First-principles data

crystal & symmetry & case & functional & remark & result \\
\hline
orthorhombic TaRh$_3$Co$_3$Al & Amm2 & +0.75% [001]/[010] shear strain & MACE-MPA-0 (machine-learned potential) & - & E$_{strained}$ − E$_{unstrained}$ 0.187 meV atom⁻¹; shear stress component 0.606 GPa \\
tetragonal Co$_6$BSnPb & P4$_2$/mmc & - & SevenNet-l3i5 (machine-learned potential) & - & speed of sound (shear waves, polycrystal) 2.124 km/s; Debye temperature (elastic) 308.0 K \\
hexagonal CsHfI$_3$ & P6$_3$/mmc & - & LDA & - & calculated band gap E$_g$ 0.00 eV \\
cubic BaSrAgBi & F$\bar{4}$3m & (111) in-plane biaxial strain of -2% & LDA & - & V/N 31.3 Å^3/atom \\
In2TeSe & P-3m1 & - & LDA & - & ΔH$_f$ -0.36 eV per atom \\
monoclinic V$_2$Bi$_5$O$_{12}$ & C2/m & moments aligned ferromagnetically & r2SCAN & doubtful & electron band mass 3.00 m0 \\
orthorhombic copper germanium telluride (Cu$_2$GeTe$_3$) & Fdd2 & - & r2SCAN & - & V/N 26.8 Å^3/atom \\
hexagonal SrAg$_4$Zn & P$\bar{6}$m2 & (0001) in-plane biaxial strain of +3% & LDA & - & density of electronic states g(E) within roughly 0.2 eV on either side of the Fermi level 0.422 states/eV per atom; E$_{strained}$ − E$_{unstrained}$ 12.25 meV atom⁻¹; half-trace of the in-plane stress tensor (compression negative) 2.985 GPa \\
cubic Sr$_2$ZrHfO$_6$ & Fm$\bar{3}$m & constrained to the Sr$_2$ZrTiO$_6$ lattice & r2SCAN+rVV10 & - & electron band mass 0.47 m0 \\
tetragonal AuTlTe$_2$ & I$\bar{4}$2d & - & PET-MAD-S 1.6 (machine-learned potential) & without LO-TO splitting & top zone-centre optical mode 136 cm^-1 \\
orthorhombic copper silver sulfide (AgCuS) & Cmcm & -3% equibiaxial strain in (001), other strain components zero & PBEsol+D3 & doubtful: it relaxed to a cell whose proportions differ from the given one's by over 8% & E$_{strained}$ − E$_{unstrained}$ 24.75 meV atom⁻¹; half-trace of the in-plane stress tensor (compression negative) -8.727 GPa \\
monoclinic C$_2$H$_2$Cl$_4$ & P2$_1$/c & - & LDA & doubtful & hole effective mass (harmonic mean over directions) 2.868 m0 \\